Computed values

Crystal & Symmetry & Case & Method & ΔE_sub [eV] \\
\hline
AlTi3 & #194 & substitutional iron impurity at the titanium site, substituted fraction x = 1/18 & r2SCAN+rVV10 & 0.7 \\
M'-LuTaO4 & P2/c & V substituting for Ta, 1 in 4 & PET-MAD-S 1.6 (machine-learned potential) & 2.3 \\